Relaxed structures from a DFT study of interstitial He at the 30° Shockley partial in C (Fd-3m)

They can include metastable forms and reference structures, such as a clean host or a free molecule. Learned potentials proposed many of the starting structures, and made any amorphous part.

The defect in the perfect supercell (C576He), relaxed in r2SCAN:
577
Lattice="13.0796 -12.3316 0 13.0796 12.3316 0 0 0 10.0687" pbc="T T T"
C 13.08 -10.789 0
C 14.532 -10.277 0
C 10.173 -8.734 0
C 14.531 -8.735 0.001
C 11.626 -8.22 0
C 15.983 -8.223 0.001
C 7.267 -6.679 0
C 11.625 -6.679 0
C 15.98 -6.68 0.003
C 8.72 -6.165 0
C 13.078 -6.166 0
C 17.429 -6.167 0.004
C 8.72 -4.624 0
C 13.078 -4.624 0
C 17.432 -4.623 0.003
C 5.814 -4.11 0
C 10.173 -4.111 0
C 14.531 -4.11 0.001
C 18.882 -4.103 0.003
C 5.813 -2.569 0
C 10.173 -2.57 0
C 14.532 -2.569 0
C 18.889 -2.562 0.003
C 23.257 -2.562 0.002
C 2.907 -2.056 0
C 7.267 -2.056 0
C 11.626 -2.056 0
C 15.985 -2.054 0
C 20.344 -2.045 0.004
C 2.906 -0.515 0
C 7.267 -0.515 0
C 11.627 -0.515 0
C 15.986 -0.513 0
C 20.345 -0.507 0.003
C 24.708 -0.511 0
C 0.001 0.001 0
C 4.359 -0.002 0
C 8.72 -0.001 0
C 13.08 -0.001 0
C 17.439 0.002 0.001
C 21.8 0.004 0.001
C 4.358 1.539 0
C 8.72 1.54 0.001
C 13.081 1.54 0
C 17.439 1.543 0
C 21.799 1.544 0.001
C 5.811 2.051 0.001
C 10.175 2.051 0.002
C 14.534 2.055 0
C 18.893 2.057 0
C 23.253 2.057 0
C 5.808 3.59 0.002
C 10.177 3.59 0.003
C 14.534 3.596 0
C 18.893 3.598 0
C 7.262 4.1 0.007
C 11.63 4.108 0.002
C 15.987 4.111 0
C 20.346 4.112 0
C 7.25 5.628 0.029
C 11.634 5.65 0.003
C 15.988 5.652 0
C 8.748 6.146 0.047
C 13.084 6.165 0.002
C 17.44 6.166 0
C 8.737 7.732 0.029
C 13.082 7.707 0.001
C 17.44 7.707 0
C 10.181 8.229 0.007
C 14.534 8.221 0
C 14.534 9.763 0
C 11.629 10.28 0.001
C 12.353 -10.276 1.259
C 12.352 -8.735 1.259
C 16.71 -8.736 1.26
C 9.446 -8.22 1.259
C 13.805 -8.221 1.259
C 9.446 -6.679 1.259
C 13.804 -6.68 1.26
C 18.159 -6.681 1.262
C 6.54 -6.165 1.259
C 10.899 -6.166 1.259
C 15.255 -6.166 1.26
C 6.54 -4.624 1.259
C 10.899 -4.624 1.259
C 15.257 -4.624 1.26
C 19.619 -4.624 1.258
C 7.993 -4.111 1.259
C 12.352 -4.111 1.259
C 16.709 -4.11 1.26
C 21.076 -4.103 1.268
C 3.634 -2.569 1.259
C 7.993 -2.57 1.259
C 12.353 -2.57 1.259
C 16.711 -2.568 1.259
C 21.072 -2.562 1.262
C 5.087 -2.056 1.259
C 9.447 -2.056 1.259
C 13.806 -2.055 1.259
C 18.164 -2.051 1.26
C 22.527 -2.051 1.26
C 0.727 -0.513 1.259
C 5.086 -0.515 1.259
C 9.447 -0.515 1.259
C 13.806 -0.514 1.259
C 18.165 -0.511 1.26
C 22.527 -0.511 1.26
C 2.18 0 1.259
C 6.54 -0.002 1.259
C 10.901 -0.002 1.259
C 15.259 0 1.259
C 19.618 0.005 1.26
C 23.98 0.002 1.259
C 2.179 1.541 1.259
C 6.539 1.539 1.259
C 10.901 1.538 1.26
C 15.26 1.542 1.259
C 19.619 1.544 1.26
C 23.979 1.543 1.259
C 3.632 2.054 1.259
C 7.994 2.051 1.261
C 12.355 2.054 1.259
C 16.713 2.056 1.259
C 21.073 2.057 1.259
C 7.994 3.59 1.263
C 12.356 3.595 1.26
C 16.714 3.597 1.259
C 21.073 3.598 1.259
C 5.083 4.108 1.26
C 9.451 4.102 1.265
C 13.809 4.11 1.259
C 18.167 4.112 1.259
C 9.46 5.643 1.278
C 13.81 5.652 1.26
C 18.167 5.653 1.259
C 6.534 6.161 1.268
C 10.909 6.164 1.265
C 15.262 6.166 1.259
C 10.907 7.708 1.263
C 15.261 7.707 1.259
C 12.357 8.222 1.261
C 16.714 8.221 1.259
C 12.355 9.764 1.259
C 13.807 10.277 1.259
C 13.079 -10.79 2.518
C 14.532 -10.277 2.518
C 10.173 -8.734 2.517
C 14.531 -8.735 2.518
C 11.626 -8.221 2.517
C 15.984 -8.222 2.518
C 7.267 -6.679 2.517
C 11.625 -6.679 2.518
C 15.983 -6.68 2.518
C 8.72 -6.165 2.517
C 13.078 -6.166 2.518
C 17.435 -6.166 2.519
C 8.72 -4.624 2.517
C 13.078 -4.624 2.518
C 17.438 -4.624 2.518
C 5.814 -4.111 2.517
C 10.173 -4.111 2.517
C 14.531 -4.11 2.518
C 18.892 -4.11 2.517
C 5.813 -2.57 2.517
C 10.173 -2.57 2.517
C 14.532 -2.569 2.518
C 18.892 -2.567 2.518
C 23.254 -2.567 2.518
C 2.907 -2.055 2.517
C 7.267 -2.056 2.517
C 11.626 -2.056 2.517
C 15.985 -2.055 2.518
C 20.346 -2.051 2.519
C 2.907 -0.514 2.517
C 7.267 -0.515 2.518
C 11.627 -0.516 2.517
C 15.986 -0.513 2.518
C 20.345 -0.51 2.518
C 24.706 -0.513 2.518
C 0 0.001 2.518
C 4.36 -0.001 2.517
C 8.72 -0.002 2.518
C 13.08 -0.001 2.517
C 17.439 0.002 2.518
C 21.799 0.003 2.518
C 4.359 1.54 2.518
C 8.721 1.538 2.518
C 13.081 1.54 2.517
C 17.439 1.543 2.518
C 21.799 1.543 2.518
C 5.813 2.054 2.518
C 10.175 2.051 2.519
C 14.534 2.055 2.517
C 18.892 2.058 2.518
C 23.253 2.057 2.518
C 5.812 3.595 2.518
C 10.176 3.591 2.52
C 14.535 3.596 2.517
C 18.893 3.598 2.517
C 7.266 4.108 2.519
C 11.63 4.108 2.518
C 15.988 4.111 2.517
C 20.346 4.112 2.517
C 7.266 5.65 2.522
C 11.633 5.651 2.52
C 15.988 5.652 2.517
C 8.722 6.164 2.524
C 13.085 6.165 2.519
C 17.441 6.166 2.517
C 8.722 7.709 2.522
C 13.084 7.708 2.518
C 17.441 7.707 2.517
C 10.176 8.222 2.519
C 14.535 8.221 2.518
C 14.534 9.763 2.518
C 11.628 10.278 2.518
C 12.353 -10.276 3.776
C 12.352 -8.735 3.776
C 16.711 -8.736 3.776
C 9.446 -8.22 3.776
C 13.805 -8.221 3.776
C 9.446 -6.679 3.776
C 13.804 -6.68 3.776
C 18.164 -6.68 3.776
C 6.54 -6.165 3.776
C 10.899 -6.166 3.776
C 15.257 -6.166 3.776
C 6.54 -4.624 3.776
C 10.899 -4.625 3.776
C 15.258 -4.624 3.776
C 19.619 -4.624 3.776
C 7.993 -4.111 3.776
C 12.352 -4.111 3.776
C 16.712 -4.11 3.776
C 21.074 -4.11 3.776
C 3.634 -2.569 3.776
C 7.993 -2.57 3.776
C 12.353 -2.57 3.776
C 16.712 -2.568 3.776
C 21.073 -2.566 3.776
C 5.087 -2.056 3.776
C 9.447 -2.056 3.776
C 13.806 -2.056 3.776
C 18.166 -2.054 3.776
C 22.527 -2.053 3.776
C 0.727 -0.513 3.776
C 5.087 -0.515 3.776
C 9.447 -0.516 3.776
C 13.806 -0.514 3.776
C 18.166 -0.512 3.776
C 22.526 -0.512 3.776
C 2.18 0 3.776
C 6.54 -0.001 3.776
C 10.901 -0.003 3.776
C 15.259 0 3.776
C 19.619 0.003 3.776
C 23.98 0.001 3.776
C 2.18 1.541 3.776
C 6.54 1.54 3.776
C 10.902 1.537 3.776
C 15.26 1.542 3.776
C 19.619 1.544 3.776
C 23.979 1.543 3.776
C 3.633 2.054 3.776
C 7.994 2.052 3.776
C 12.355 2.053 3.776
C 16.713 2.056 3.776
C 21.073 2.057 3.776
C 7.994 3.594 3.776
C 12.356 3.595 3.776
C 16.714 3.597 3.776
C 21.073 3.598 3.776
C 5.085 4.109 3.776
C 9.448 4.107 3.776
C 13.809 4.11 3.776
C 18.167 4.112 3.776
C 9.448 5.651 3.776
C 13.811 5.652 3.776
C 18.167 5.653 3.776
C 6.539 6.165 3.776
C 10.903 6.166 3.776
C 15.263 6.166 3.776
C 10.903 7.708 3.776
C 15.262 7.707 3.776
C 12.356 8.222 3.776
C 16.714 8.221 3.776
C 12.355 9.763 3.776
C 13.807 10.277 3.776
C 13.079 -10.79 5.034
C 14.532 -10.277 5.034
C 10.173 -8.734 5.034
C 14.531 -8.735 5.034
C 11.626 -8.221 5.034
C 15.984 -8.222 5.034
C 7.267 -6.679 5.035
C 11.625 -6.679 5.034
C 15.983 -6.68 5.033
C 8.72 -6.165 5.035
C 13.078 -6.166 5.034
C 17.435 -6.167 5.033
C 8.72 -4.624 5.035
C 13.078 -4.624 5.034
C 17.438 -4.624 5.034
C 5.814 -4.111 5.035
C 10.173 -4.111 5.035
C 14.531 -4.11 5.034
C 18.892 -4.11 5.035
C 5.813 -2.57 5.035
C 10.173 -2.57 5.035
C 14.532 -2.569 5.034
C 18.892 -2.567 5.034
C 23.254 -2.567 5.034
C 2.907 -2.055 5.034
C 7.267 -2.056 5.035
C 11.626 -2.056 5.035
C 15.985 -2.055 5.034
C 20.346 -2.051 5.033
C 2.907 -0.514 5.034
C 7.267 -0.515 5.034
C 11.627 -0.516 5.034
C 15.986 -0.513 5.034
C 20.345 -0.51 5.033
C 24.707 -0.513 5.034
C 0 0.001 5.034
C 4.36 -0.001 5.034
C 8.72 -0.002 5.034
C 13.08 -0.001 5.034
C 17.439 0.002 5.034
C 21.799 0.003 5.034
C 4.359 1.54 5.034
C 8.721 1.538 5.034
C 13.081 1.54 5.034
C 17.439 1.543 5.034
C 21.799 1.543 5.034
C 5.813 2.054 5.034
C 10.175 2.051 5.033
C 14.534 2.055 5.034
C 18.892 2.058 5.034
C 23.253 2.057 5.034
C 5.812 3.595 5.034
C 10.176 3.591 5.032
C 14.535 3.596 5.034
C 18.893 3.598 5.034
C 7.266 4.107 5.033
C 11.63 4.108 5.033
C 15.988 4.111 5.035
C 20.346 4.112 5.034
C 7.266 5.65 5.03
C 11.633 5.651 5.032
C 15.988 5.652 5.034
C 8.722 6.164 5.028
C 13.085 6.165 5.033
C 17.441 6.166 5.035
C 8.721 7.709 5.03
C 13.084 7.708 5.034
C 17.441 7.707 5.035
C 10.176 8.222 5.033
C 14.535 8.221 5.034
C 14.534 9.763 5.034
C 11.628 10.278 5.034
C 12.353 -10.276 6.293
C 12.352 -8.735 6.293
C 16.71 -8.736 6.292
C 9.446 -8.22 6.293
C 13.805 -8.221 6.293
C 9.446 -6.679 6.293
C 13.804 -6.68 6.292
C 18.16 -6.681 6.289
C 6.54 -6.165 6.293
C 10.899 -6.166 6.293
C 15.255 -6.166 6.292
C 6.54 -4.624 6.293
C 10.899 -4.624 6.293
C 15.256 -4.624 6.292
C 19.619 -4.624 6.293
C 7.993 -4.111 6.293
C 12.352 -4.111 6.293
C 16.709 -4.11 6.292
C 21.076 -4.103 6.284
C 3.634 -2.569 6.293
C 7.993 -2.57 6.293
C 12.353 -2.57 6.293
C 16.711 -2.568 6.292
C 21.072 -2.562 6.289
C 5.087 -2.056 6.293
C 9.447 -2.056 6.293
C 13.806 -2.055 6.293
C 18.164 -2.051 6.292
C 22.527 -2.051 6.292
C 0.727 -0.513 6.293
C 5.086 -0.515 6.293
C 9.447 -0.515 6.293
C 13.806 -0.514 6.293
C 18.165 -0.511 6.292
C 22.527 -0.511 6.292
C 2.18 0 6.293
C 6.54 -0.002 6.293
C 10.901 -0.002 6.293
C 15.259 0 6.293
C 19.618 0.005 6.292
C 23.98 0.002 6.293
C 2.179 1.541 6.293
C 6.539 1.539 6.293
C 10.901 1.538 6.292
C 15.26 1.542 6.293
C 19.619 1.544 6.292
C 23.979 1.543 6.293
C 3.632 2.054 6.293
C 7.994 2.051 6.291
C 12.355 2.054 6.293
C 16.713 2.056 6.293
C 21.073 2.057 6.293
C 7.994 3.59 6.289
C 12.356 3.595 6.292
C 16.714 3.597 6.293
C 21.073 3.598 6.293
C 5.083 4.108 6.292
C 9.451 4.102 6.287
C 13.809 4.11 6.293
C 18.167 4.112 6.293
C 9.46 5.643 6.274
C 13.81 5.652 6.292
C 18.167 5.653 6.293
C 6.534 6.161 6.284
C 10.909 6.164 6.287
C 15.262 6.166 6.293
C 10.906 7.709 6.289
C 15.261 7.707 6.293
C 12.357 8.222 6.291
C 16.714 8.221 6.293
C 12.355 9.764 6.293
C 13.807 10.277 6.293
C 15.98 -6.68 7.549
C 17.429 -6.167 7.548
C 17.432 -4.623 7.549
C 18.882 -4.103 7.549
C 18.889 -2.562 7.549
C 20.344 -2.044 7.548
C 20.345 -0.507 7.549
C 10.177 3.59 7.549
C 7.262 4.1 7.545
C 7.249 5.628 7.523
C 11.634 5.65 7.549
C 8.748 6.146 7.505
C 8.737 7.732 7.523
C 10.181 8.229 7.545
C 13.08 -10.789 7.551
C 14.532 -10.277 7.551
C 10.173 -8.734 7.552
C 14.531 -8.735 7.551
C 11.626 -8.22 7.552
C 15.983 -8.223 7.551
C 7.267 -6.679 7.552
C 11.625 -6.679 7.552
C 8.72 -6.165 7.552
C 13.078 -6.166 7.551
C 8.72 -4.624 7.552
C 13.078 -4.624 7.551
C 5.814 -4.111 7.552
C 10.173 -4.111 7.552
C 14.531 -4.11 7.551
C 5.814 -2.569 7.552
C 10.173 -2.57 7.552
C 14.532 -2.569 7.551
C 23.257 -2.562 7.55
C 2.907 -2.056 7.552
C 7.267 -2.056 7.552
C 11.626 -2.056 7.552
C 15.985 -2.054 7.551
C 2.906 -0.515 7.552
C 7.267 -0.515 7.552
C 11.627 -0.515 7.552
C 15.986 -0.513 7.551
C 24.708 -0.511 7.551
C 0.001 0.001 7.551
C 4.359 -0.002 7.551
C 8.72 -0.001 7.552
C 13.08 -0.001 7.552
C 17.439 0.002 7.551
C 21.8 0.004 7.551
C 4.358 1.539 7.551
C 8.72 1.54 7.551
C 13.081 1.54 7.552
C 17.439 1.543 7.551
C 21.799 1.544 7.551
C 5.811 2.052 7.551
C 10.175 2.051 7.55
C 14.534 2.055 7.552
C 18.893 2.057 7.551
C 23.253 2.057 7.551
C 5.808 3.59 7.55
C 14.534 3.596 7.552
C 18.893 3.598 7.552
C 11.63 4.108 7.55
C 15.987 4.111 7.552
C 20.346 4.112 7.552
C 15.988 5.652 7.552
C 13.084 6.165 7.55
C 17.441 6.166 7.552
C 13.082 7.707 7.551
C 17.44 7.707 7.552
C 14.534 8.221 7.552
C 14.534 9.763 7.552
C 11.629 10.28 7.551
C 12.353 -10.275 8.81
C 12.352 -8.734 8.81
C 16.708 -8.74 8.81
C 9.446 -8.22 8.81
C 13.805 -8.221 8.81
C 9.446 -6.679 8.81
C 13.804 -6.679 8.81
C 18.141 -6.689 8.81
C 6.54 -6.165 8.81
C 10.899 -6.165 8.81
C 15.256 -6.166 8.81
C 19.564 -6.186 8.81
C 6.54 -4.624 8.81
C 10.899 -4.624 8.81
C 15.257 -4.624 8.81
C 19.585 -4.6 8.81
C 7.993 -4.111 8.81
C 12.352 -4.111 8.81
C 16.709 -4.11 8.81
C 21.073 -4.052 8.81
C 3.634 -2.569 8.81
C 7.993 -2.57 8.81
C 12.353 -2.57 8.81
C 16.711 -2.568 8.81
C 21.073 -2.542 8.81
C 5.087 -2.056 8.81
C 9.447 -2.056 8.81
C 13.806 -2.055 8.81
C 18.164 -2.051 8.81
C 22.53 -2.045 8.81
C 0.727 -0.514 8.81
C 5.086 -0.515 8.81
C 9.447 -0.515 8.81
C 13.806 -0.514 8.81
C 18.165 -0.511 8.81
C 22.529 -0.507 8.81
C 2.179 -0.001 8.81
C 6.54 -0.001 8.81
C 10.9 -0.002 8.81
C 15.259 0 8.81
C 19.618 0.004 8.81
C 23.981 0.004 8.81
C 2.179 1.54 8.81
C 6.539 1.54 8.81
C 10.901 1.539 8.81
C 15.26 1.542 8.81
C 19.619 1.544 8.81
C 23.98 1.544 8.81
C 3.63 2.052 8.81
C 7.993 2.054 8.81
C 12.354 2.054 8.81
C 16.713 2.056 8.81
C 21.073 2.057 8.81
C 7.993 3.596 8.81
C 12.355 3.595 8.81
C 16.714 3.597 8.81
C 21.073 3.598 8.81
C 5.078 4.103 8.81
C 9.456 4.1 8.81
C 13.808 4.11 8.81
C 18.167 4.112 8.81
C 9.481 5.628 8.81
C 13.809 5.652 8.81
C 18.167 5.653 8.81
C 10.913 6.161 8.81
C 15.261 6.166 8.81
He 7.993 6.68 8.81
C 10.9 7.708 8.81
C 15.261 7.707 8.81
C 12.354 8.221 8.81
C 16.714 8.221 8.81
C 12.354 9.764 8.81
C 13.807 10.277 8.81
